Computed values

With r²SCAN+rVV10, we obtain for orthorhombic TlHgCl3 (space group Pnma) a density of 6.11 g/cm³, an energy above competing phases of 25 meV/atom and a cohesive energy of 2.40 eV/atom.